Calculated properties

1. tetragonal OsCs₂Br₅Cl (space group No. 107): r²SCAN+rVV10 nearest-neighbour Os–Cl distance 2.32 Å, nearest-neighbour Os–Br distance 2.47 Å, nearest-neighbour Cs–Br distance 3.71 Å
2. monoclinic Mn(HSO₄)₂·H₂O (space group No. 14): r²SCAN+U+rVV10 nearest-neighbour H–O distance 0.97 Å, nearest-neighbour S–O distance 1.45 Å, nearest-neighbour Mn–O distance 2.15 Å
3. cubic ReTmBa₂O₆ (space group No. 225): r2SCAN nearest-neighbour Re–O distance 1.97 Å, nearest-neighbour Tm–O distance 2.19 Å, nearest-neighbour Ba–O distance 2.94 Å
4. orthorhombic HfCuCsS₃ (space group No. 63): r2SCAN nearest-neighbour Cu–S distance 2.28 Å, nearest-neighbour Hf–S distance 2.58 Å, nearest-neighbour Cs–S distance 3.48 Å
5. monoclinic Fe₄Mn₈Y (space group No. 8): r2SCAN shortest Fe–Fe bond length 2.36 Å, nearest-neighbour Mn–Fe distance 2.45 Å, shortest Mn–Mn bond length 2.50 Å, nearest-neighbour Y–Mn distance 3.00 Å
6. trigonal BiPbNaBr₆ (space group No. 163): r²SCAN+rVV10 nearest-neighbour Bi–Br distance 2.87 Å, nearest-neighbour Na–Br distance 2.97 Å, nearest-neighbour Pb–Br distance 3.02 Å
7. Sc3PtZn (space group Cmcm): r2SCAN nearest-neighbour Sc–Zn distance 2.82 Å, nearest-neighbour Sc–Pt distance 2.83 Å
8. rhombohedral Al₃Tl₂RbF₁₂ (space group No. 166): r2SCAN nearest-neighbour Al–F distance 1.76 Å, nearest-neighbour Tl–F distance 2.59 Å, nearest-neighbour Rb–F distance 2.70 Å
9. orthorhombic Zn₃Au₂Cu (space group No. 65): r2SCAN nearest-neighbour Cu–Zn distance 2.63 Å, nearest-neighbour Au–Zn distance 2.66 Å
10. monoclinic Bi₃Pt (space group No. 11): r²SCAN+rVV10 nearest-neighbour Pt–Bi distance 2.79 Å
11. orthorhombic RuI₂Cl (space group No. 38): r²SCAN+rVV10 nearest-neighbour Ru–Cl distance 2.37 Å, nearest-neighbour Ru–I distance 2.65 Å
12. orthorhombic Ga₂In (space group No. 65): r2SCAN shortest Ga–Ga bond length 2.75 Å, nearest-neighbour In–Ga distance 3.00 Å